formula & symmetry & case & method & remark & result \\
\hline
RuGeO4 & Cmmm & on the lattice of RuWO4 & WC & - & mean density of states in a window of roughly ±0.2 eV centred on E$_F$ 0.627 states/eV per atom \\
monoclinic BrIRb & Cm, No. 8 & - & r2SCAN & - & Debye temperature from elastic wave velocities 80.82 K \\
CrV3 & P4/nmm & - & r2SCAN & - & bulk modulus 212 GPa \\
Cd2Al2O4Se & P-3m1 & - & PBEsol+D3(BJ) & - & mean density of states in a window of roughly ±0.2 eV centred on E$_F$ 0.090 states/eV per atom \\
monoclinic AsBaSb & P2$_1$/m, No. 11 & +1% uniaxial strain along [001] & MACE-MPA-0 (machine-learned potential) & - & average volume per atom 33.4 Å^3/atom \\
trigonal As$_2$BaZn$_2$ & P-3m1, No. 164 & -1% biaxial strain in the (0001) plane & r2SCAN & - & lattice parameter a 4.239 angstrom; c lattice constant 7.635 angstrom; density 5.840 g/cm^3; average nearest-neighbor distance 2.691 angstrom; shortest Zn nearest-neighbour distance 2.546 angstrom; maximum first-shell bond length around zinc 2.593 angstrom \\
trigonal Ac$_2$I$_2$Si & P-3m1, No. 164 & - & rev-vdW-DF2 & doubtful: the gap is so narrow that the bands may be inverted & average electron effective mass 0.28 mₑ \\
Sc2TeS & R-3m & on the lattice of Y2TeS & r2SCAN & - & mean density of states in a window of roughly ±0.2 eV centred on E$_F$ 0.534 states/eV per atom; average v$_F$ 2.349 10⁵ m/s \\